Computed values

Compound  Case  Method  Greatest force pulling the O back [eV/Å]  Rise of the O at the greatest force [Å]  Angle of its flight from the normal (as the O comes clear) [degrees]  Kinetic energy of its lateral motion (as the O comes clear) [eV]  Kinetic energy of the slab (as the O comes clear) [eV]  Largest displacement in the slab (as the O comes clear) [Å]
initially adsorbate-free Cu(111) slab with O added at an areal density of 6.1 nm⁻²  recoil ejection of O from the surface, kick along the outward normal to the O atom, which has 3 O-Cu bonds to the surface and is outermost, 0.66 nm² cell at 0 K, one trajectory after a recoil of 4.79 eV  r²SCAN molecular dynamics  4.36  0.71  13  0.01  0.07  0.18